[r²SCAN+rVV10] Pm-3m VIr3(100) on Cmcm Sr2Ta2O7(010): minimum atom–atom distance between film and substrate = 1.92 Å, interface dipole (ID) = 1.94 eV
[r²SCAN+rVV10] cubic Ta₃Al₂C(110) on orthorhombic Rb₂S₅(001): minimum atom–atom distance between film and substrate = 2.23 Å, interface dipole (ID) = 0.145 eV